Simulation summary

hybrid DFT (HSE06) predicts that phosphorus substituting for nitrogen next to the nitrogen vacancy (P(N)–V(N)) in Ga1 N1 (charge 0, spin 1/2, about Cs symmetry, nucleus: Ga with 4 N at 1.94 to 1.95 Å, 3.2 Å from the atom with the most spin, mean of 2 alike) (remark: the isotropic part lacks core polarization) has a principal value of A(⁶⁹Ga) closest to zero of 41.1 MHz, a gallium-69 hyperfine parameter along the principal axis of second-strongest coupling of 41.3 MHz and a gallium-69 hyperfine parameter along the principal axis of strongest coupling of 47.7 MHz.